Calculated properties

According to transition-state theory on HSE06-D3(BJ)//r²SCAN+rVV10, the reaction imidazole → N2C3H3* + H* (by N-H scission, opening one of the surface's Si-N bonds) on amorphous Si₃N₄ with surface densities of 4.3 NH₂ and 4.3 NH per nm² (supercell area 1.16 nm², p_gas = 10 Pa) (remark: r2SCAN+rVV10 missed its lab check on sticking probabilities; its edge-sharing tetrahedra may be unusually reactive; one patch of a glass that a learned potential made; the product can fall back, so it assumes a further step that takes 1 s; the slab has a lower form) has a log₁₀ of the net reaction rate per surface site (s⁻¹) at 150 °C, side reactions ignored of -4.8, a log₁₀ of the net reaction rate per surface site (s⁻¹) at 250 °C, side reactions ignored of -6.3, a log₁₀ of the net reaction rate per surface site (s⁻¹) at 350 °C, side reactions ignored of -7.4 and a log₁₀ of the net reaction rate per surface site (s⁻¹) at 450 °C, side reactions ignored of -8.1.
At the transition-state theory on ωB97M-V//r²SCAN+rVV10 level, the reaction Hthd → thd* + H* (by O-H scission, opening one of the surface's Si-O bonds; Hthd = 2,2,6,6-tetramethyl-3,5-heptanedione (enol)) on a-SiO₂ slab with 4.1 surface OH per nm² (supercell area 1.45 nm², p_gas = 10 Pa) (remark: r2SCAN+rVV10 missed its lab check on sticking probabilities; one patch of a glass that a learned potential made; the product can fall back, so it assumes a further step that takes 1 s; the slab has a lower form; with estimated vibrations) shows a log₁₀ of the net reaction rate per surface site (s⁻¹) at 150 °C, side reactions ignored of -7.4, a log₁₀ of the net reaction rate per surface site (s⁻¹) at 250 °C, side reactions ignored of -8.6, a log₁₀ of the net reaction rate per surface site (s⁻¹) at 350 °C, side reactions ignored of -9.7 and a log₁₀ of the net reaction rate per surface site (s⁻¹) at 450 °C, side reactions ignored of -10.5.
At the transition-state theory on rev-vdW-DF2//r²SCAN+rVV10 level, the reaction Ru(tmm)(CO)3 → Ru(tmm)(CO)2* + CO* (Ru(tmm)(CO)3 = tricarbonyl(trimethylenemethane)ruthenium) at a full inhibitor layer of butanethiol (bound by BuSH → C4H9S* + ½ H2; 5.7 per nm²) on bare Ru(0001) (1.57 nm² cell, gas at 10 Pa) (remark: not checked against measurements; from a constrained structure, not a true saddle; the final products' energy is unknown; the inhibitors move aside, over an unknown barrier; the top may be a constrained point on the way into the layer; with estimated vibrations) shows a log₁₀ of the net reaction rate per surface site (s⁻¹) at 150 °C, side reactions ignored of -53.9, a log₁₀ of the net reaction rate per surface site (s⁻¹) at 250 °C, side reactions ignored of -43.9 and a log₁₀ of the net reaction rate per surface site (s⁻¹) at 350 °C, side reactions ignored of -37.0.